First-principles data

formula	space group	theory	result
rhombohedral Y3O3SCl	No. 166	DFT (r2SCAN)	crystal density 4.47 g/cm3; decomposition energy ΔEd (compound minus competing phases) 0 meV atom⁻¹; cohesive energy per atom 6.63 eV/atom
Pt6Pb2P	I4/mmm	DFT (PBE)	net spin moment 0.00 μ_B/atom